DFT results

formula & symmetry & case & theory & remark & result \\
\hline
rhombohedral KBiS2 & R3m & - & DFT-r2SCAN & - & ρ_calc 4.716 g cm⁻³; nearest-neighbor distance averaged over all atoms 2.936 Å; a-axis length 4.102 Å; cell length c 22.64 Å; average K-site bond length (6 nearest neighbors) 3.221 Å \\
hexagonal LaFBr2 & P63/mmc & +1.5% axial strain in the [11-20] direction & r2SCAN+D3(BJ) & without LO-TO splitting & highest Γ-point phonon frequency 308 cm^-1 \\
Li2CuPS4 & I-4 & - & PET-OMAD-S (machine-learned potential) & - & mean atomic volume 18.2 Å^3/atom \\
RuZn2Al6 & P-62m & - & DFT-PBEsol & - & average DOS within approximately ±0.2 eV of the Fermi level 0.378 states/eV per atom; c11 191.1 GPa; c12 88.69 GPa; c13 59.37 GPa; c33 143.0 GPa; c44 -4.75 GPa \\
orthorhombic InGa6As5Sb2 & Imm2 & - & DFT-r2SCAN & - & longest Ga–X distance (X = first-shell neighbor) 2.612 Å \\
rhombohedral SrClBr & R-3m & +0.5% equibiaxial strain in (11-20) & HSE06+BSE & - & BSE refractive index at 589 nm 1.912 \\
rhombohedral Y3C2 & R-3m & - & DFT (LDA) & - & average DOS within approximately ±0.2 eV of the Fermi level 0.382 states/eV per atom \\
tetragonal Fe2Al & I4/mcm & - & SevenNet-l3i5 (machine-learned potential) & - & ΔH_f 0.06 eV per atom \\